Calculated properties

| Crystal | Space group | Case | Functional | Remark | Energy relative to the Pbcn structure [meV/atom] |
|---|---|---|---|---|---|
| tetragonal CSe2 | P4_2/mnm | starting from the P41212 structure | DFT-r2SCAN | doubtful: it includes the strain energy of another functional's geometry | -0.050 |
| fluorite-type SnO2 | - | - | RPA@r2SCAN | - | 270.5 |